Formula, Space group, Method, Result
ZnMnGeO4, Pnma, r2SCAN+U shifted to the HSE06 gap, "refractive index along the a axis at 589 nm 1.88; refractive index at 589 nm for light polarized along b 1.90; n (E ∥ c, λ = 589 nm) 1.95"
double half-Heusler Ti2FeNiSb2, I-42d, r2SCAN, E_hull 0.0 meV atom⁻¹; cohesive energy 4.54 eV per atom; mass density 7.42 g cm⁻³; formation enthalpy with spin-orbit coupling -0.573 eV per atom
Sc2Co5Zn5, Pmmm, r2SCAN, Sc 3d partial density of states at the Fermi level per eV per Sc atom 0.70; Co 3d partial density of states at the Fermi level per eV per Co atom 0.54; Zn 3d partial density of states at the Fermi level per eV per Zn atom 0.014
KSrPTe4, P21/m, r2SCAN+rVV10, tellurium 5p occupation number per atom 4.6; DOS-weighted average of E − E_VBM over occupied Te 5p states -1.76 eV
Zr2NiIr, Amm2, r2SCAN, minimum Zr–Ni interatomic distance 2.71 Å; minimum Zr–Ir interatomic distance 2.73 Å
Cs2AuBr5, I4mm, r2SCAN+rVV10, mean atoms-in-molecules (AIM) charge on Cs 0.85 e; mean atoms-in-molecules (AIM) charge on Au 0.48 e; mean atoms-in-molecules (AIM) charge on Br -0.44 e
EuNi2Cu3, P6/mmm, r2SCAN, europium site moment 6.62 Bohr magnetons; nickel site moment -0.13 Bohr magnetons
Fe5GeB2, I4/mcm, HSE06, computed band gap Eg 0.00 eV
SrMg2Au4Zn, R-3m, r2SCAN, DOS at EF 0.30 per eV per atom
MgGa2Se4, I-4, r2SCAN+rVV10, elastic stiffness C11 57.8 GPa; elastic stiffness C12 25.6 GPa; elastic stiffness C13 35.1 GPa; elastic stiffness C33 58.2 GPa; elastic stiffness C44 33.6 GPa; elastic stiffness C66 26.8 GPa
AlCr5S8, F-43m, r2SCAN, shear modulus 42.1 GPa; elastic modulus (E) 110 GPa; lateral contraction ratio ν 0.31; mass density 3.55 g cm⁻³; bulk modulus 95.3 GPa; universal anisotropy index A^U 0.12
C22H26N4O4, P-1, r2SCAN+rVV10, formation energy per atom -0.21 eV per atom